r2SCAN on HSE06 geometries predicts that Ni at the Zr position in monoclinic ZrO2 (charge state 0, total spin 1, approximate point group C1) (remark: a lower, rearranged state exists) has a net spin magnetization summed over all Ni sites of 0.97 electrons, a net spin magnetization summed over all O sites of 1.05 electrons and a net spin magnetization summed over all Zr sites of -0.02 electrons.